Simulation summary

## wurtzite GaN, F_N-B_Ga pair, charge +2, Cs symmetry, local vibrational mode: the 3rd highest of 9, mostly of atoms other than the defect's B and F
HSE06 at r2SCAN's lattice results
harmonic wavenumber: 816 cm-1

## Be-doped polar orthorhombic Hf0.5Zr0.5O2 (Pca2₁) with Be on 3.12% of cation sites and charge-compensating vacancies on 1.56% of O sites, no applied stress, one quasirandom Zr16Hf15BeO63 supercell, single-domain homogeneous reversal, Pbcm-mediated, O crossing from one side of the cation planes to the other
r2SCAN+rVV10 results
remark: this method missed its lab check; real films switch at far lower fields
intrinsic coercive field from the path's steepest slope (forward): 14.4 MV/cm
intrinsic coercive field from the path's steepest slope (backward): 14.4 MV/cm

## gaseous Zr(MeCp)2Me⁻, anion of: methylbis(methylcyclopentadienyl)zirconium
ωB97M-V//ωB97X-D3(BJ) results
remark: a ground state's spin is unsure
ground-state spin multiplicity: 1

## 2H-WSe2, Br_Se defect
r2SCAN+rVV10 results
Bader charge of the Br atom (defect charge +1): -0.42 e

## bare W(110), F atom (in F4Mo; bonded to Mo, and to W of the surface; one of 3 alike) of reacted MoF6 (split into F4Mo (on W) and 2 × F (on W)), coverage 0.88 per nm²
r2SCAN on r2SCAN+rVV10 geometries results
remark: other products may be lower
Bader charge of F (ground state): -0.69 e
Bader charge of F (with the core hole, counting its charge): -0.04 e
adsorbate's gain of Bader electrons with the core hole (which overstates the charge transfer): 0.64
range of the initial-state F 1s shifts over the like atoms (highest less lowest): 0.34 eV

## Cu in Fm-3m, free-standing 2.28 nm thick (110) film, 18 atomic layers
r²SCAN results
density of states at the Fermi level: 0.284 states/(eV atom)

## an isolated pair of neutral Sr and I atoms, lowest electronic state found
scalar-relativistic r2SCAN results
highest occupied orbital energy (2.4 Å apart): -3.29 eV
highest occupied orbital energy (2.6 Å apart): -3.45 eV

## a shorted capacitor of polar (Pca21) ZrO2 (111) between Si-ended NiSi2(111) electrodes, 6 cation planes thick, fluorite-type NiSi2 strained to fit the film, abrupt single-domain model, polarization counted from cubic fluorite
r2SCAN+rVV10 results
remark: not checked against measurements
mean out-of-plane polar cation-anion offset in the bulk: 0.17 Å

## the gas-phase dissociation MoF5(NHtBu) → MoF4(NHtBu) + F
r2SCAN-D4//ωB97X-D3(BJ) results
remark: not checked against measurements
bond dissociation energy at 0 K: 3.66 eV

## Al7GaN8 in Cm, #8, O_i defect, chemically ordered alloy
r2SCAN with HSE06 band edges results
remark: a lower state may be missing; such peaks were too low in GaN
emission peak if radiative (electron capture at charge +1): 2.76 eV

## t-HfO2 (100) slab in vacuum (P42/nmc, 8 cation layers), H2O adsorbed on both surfaces at 5 per 37 Å² each, indexed to lattice parameters 3.6, 3.6 and 5.2 Å
r2SCAN+rVV10 results
remark: not checked against measurements; it may have no barrier to the lower form; only metastable
energy relative to the bulk monoclinic (P21/c) phase and free H2O at 0 K: -110.2 meV per cation
energy above the lowest structure found for this film: 25 meV per cation

## fluorinated α-Al2O3(0001), with 15.3 bridging F per nm², recoil ejection of O from the surface, kick along the outward normal to the O atom, which has 4 O-Al bonds to the surface and lies 2.07 Å below the highest atom, 1.37 nm² cell at 0 K
r2SCAN+rVV10 on r2SCAN geometries results
remark: not checked against measurements
frozen-atom removal energy (to take neutral O far away with every atom frozen): 10.53 eV

## Na interstitial near the SiO2/Si3N4 interface, 2.9 Å into the amorphous SiO2 from interface 2, bonded to 6 O at charge +1
TASK results
remark: one site in one model; shallow levels aren't counted
stable charge across the gap of amorphous Si3N4: 1 e

## aqueous conversion of [BiCl4(H2O)2]⁻ (octahedral, singlet) to [BiCl4]⁻ (seesaw, singlet), mass-balanced with liquid-phase water
ωB97M-V/SMD//B3LYP-D4 with no outer waters results
remark: not checked against measurements
standard Gibbs energy change at 25 °C: -8.4 kJ/mol

## RhO(hexafluoroacetylacetonate) adsorbed on Rh(211), hfac: hexafluoroacetylacetonate
rev-vdW-DF2 results
remark: this method missed its lab check
formation energy (against Rh(s), H2O(g), CH4(g), HF(g) and H2(g)): 8.45 eV

## the reaction CH3CNHCH2* → CH3CNHCH* + H* on Ir(111)
RPBE//rev-vdW-DF2 results
activation barrier from the adsorbed reactant: 0.61 eV

## α-cristobalite SiO2(101) with 4.9 single silanols per nm², etch step (*O)3SiH + HCl(g) → (*O)3SiCl + H2(g) (HCl replacing H), 1.63 nm² cell
r2SCAN+rVV10 results
remark: charges from the smooth valence density
Bader charge of the reacting Si atom at the transition state: 3.17 e
Bader charge of the reacting Cl atom at the transition state: -0.67 e

## interstitial hydrogen in amorphous indium zinc oxide (In:Zn = 1:2), charge state -1, H–Zn bonds 1.69 and 1.82 Å, H–In bond 2.13 Å, shortest H–O distance 2.53 Å
r²SCAN results
remark: a learned potential made the glass; this method's wavenumbers just missed their lab check
highest harmonic wavenumber of H: 1469 cm-1
Bader charge of H: -0.45 e

## two-atom system of uncharged Be and Ru in free space, μ < 0 if Ru is δ−, lowest-energy electronic solution found
scalar-relativistic r2SCAN results
dipole moment (0.4 Å apart): 2.26 D
dipole moment (0.45 Å apart): 2.54 D
dipole moment (0.5 Å apart): 2.80 D
dipole moment (0.6 Å apart): 3.17 D
dipole moment (0.7 Å apart): 3.25 D
dipole moment (0.8 Å apart): 3.06 D

## two-atom system of uncharged Cr and In in free space, most stable electronic state found, E = 0 for the dissociated atoms
scalar-relativistic LDA results
remark: not checked against measurements
interaction energy (0.6 Å apart): 1038.3 eV
interaction energy (0.7 Å apart): 585.6 eV
interaction energy (0.8 Å apart): 352.3 eV
interaction energy (0.9 Å apart): 223.6 eV
interaction energy (1 Å apart): 147.0 eV
interaction energy (1.1 Å apart): 97.90 eV

## unsupported (100) slab of rutile SnO2 (space group P42/mnm) containing 6 cation layers, equilibrium in-plane lattice, per-area values based on the as-cut area, adsorbate-free
r2SCAN+rVV10 results
remark: not checked against measurements; the k-mesh can miss a band edge
electron affinity (from the bulk band edge, mean of both faces): 6.70 eV

## aqueous conversion of [HfCl3(OH)(H2O)2] (octahedral, singlet) to [HfCl3(OH)(H2O)3] (pentagonal bipyramidal, singlet), mass-balanced with liquid-phase water
LC-ωPBE-D3(BJ)/SMD//B3LYP-D4 with no outer waters results
remark: not checked against measurements
standard Gibbs energy change at 25 °C: 19.3 kJ/mol

## gas-phase dissociative ionization e⁻ + IrCp(C2Me2) → Ir(C2Me2) + Cp⁺ + 2 e⁻, C2Me2: 2-butyne
r2SCAN-D4//ωB97X-D3(BJ) results
remark: not checked against measurements
thermochemical threshold energy at 0 K: 12.91 eV

## MFM capacitor at 0 V (ferroelectric: tetragonal P4mm BaTiO3 (001), both electrodes: Al (001)), 17 cation planes thick, ending in TiO2, fcc Al strained to fit the film, abrupt single-domain model
spin-polarized r2SCAN+rVV10 on geometries relaxed without spin results
remark: the same calculation in r2SCAN+rVV10 missed its lab check; carriers spilled into the film in r2SCAN+rVV10, so barriers and fields reflect a pinned band edge, not the interface; includes any change in the interface's bonding
change in the electron barrier on polarization switching (pointing away from the electrode minus toward it): -0.01 eV

## Pd_4 on clean β-Mo2N(001), without surface reaction
GGA-PBEsol results
remark: the same calculation in r2SCAN+rVV10 missed its lab check
energy of the heaped or upright form less the flat-lying form: 2.10 eV

## ligand exchange between [SnF2(OH)4]²⁻ and HF in water (yielding [SnF3(OH)3]²⁻ + H2O)
DLPNO-CCSD(T)/CBS//B3LYP-D4 plus ωB97M-V/SMD solvation with no outer waters results
remark: not checked against measurements, and ωB97M-V/SMD's mean absolute error on binding constants is 8.1 log units
log10 of the equilibrium constant at 25 °C: 9.8

## the reaction SiH2Cl2* → SiH2Cl* + Cl* on Si-terminated CoSi2(111) precovered with 16.1 Si per nm², 1.12 nm² cell
harmonic transition-state theory on RPBE//rev-vdW-DF2 results
log10 of the backward rate constant in s⁻¹ (300 °C, per site at unit coverages): -2.0
log10 of the reaction probability per collision from the gas (300 °C): -14.0

## alpha-Ti in P6_3/mmc, #194, P_Ti defect
r²SCAN results
remark: the same calculation in PBEsol missed its lab check
relaxation volume: -9.9 Å³
slope of the formation energy with tensile biaxial strain in the (001) plane: 85 meV/%
slope of the formation energy with tensile strain under uniaxial stress along [100]: 27 meV/%

## wurtzite GaN with Sc on 33.3% of the cation sites, with the dopants filling whole columns along c, stress-free, Ga32Sc16N48 cell
r2SCAN+rVV10 results
mean Born effective charge of Ga (perpendicular to c): 2.72 e
mean Born effective charge of Ga (along c): 2.76 e
mean Born effective charge of Sc (perpendicular to c): 3.05 e
mean Born effective charge of Sc (along c): 3.29 e
mean Born effective charge of N (perpendicular to c): -2.83 e
mean Born effective charge of N (along c): -2.94 e

## gas-phase dissociation TaCl5(NHMe2) → TaCl4(NHMe2) + Cl
r2SCAN-D4//ωB97X-D3(BJ) results
remark: not checked against measurements
bond dissociation energy at 0 K: 3.86 eV

## AlN(0001) with 3/4 ML NH2 and 1/4 ML NH3 on the top-layer Al atoms, reaction N-H* + Hf(OiPr)4 → N-Hf(OiPr)3* + iPrOH (Hf(OiPr)4 = tetraisopropoxohafnium), 1.00 nm² of surface per supercell
r2SCAN+rVV10 results
remark: the polar slab has an unscreened field
length of the new Hf-N bond in the product: 2.29 Å

## RhAl growth by thermal ALD ([RhCl(PF3)2]2 → Al(CH3)3 → H2) on RhAl(110) with mixed Al/Rh termination, doses: 10 Pa for 2 s then 100 Pa for 10 s then 100 Pa for 10 s, with 5 s purges
a mean-field microkinetic model on r2SCAN+rVV10//rev-vdW-DF2 (worse than guessing on published processes) results
remark: this model missed its lab check; growth from the precursor alone may be false; self-limited growth, off the film's composition
net Al growth per cycle (200 °C): 0.71 atoms/nm²
net Rh growth per cycle (200 °C): 22 atoms/nm²